K2TeBr4I2 (C2/m) by r²SCAN => lattice constant a 13.57 Å, lattice constant b 7.708 Å, lattice constant c 7.945 Å
LiCuGa2Se4 (I-42m) by HSE => volume 22.5 Å³/atom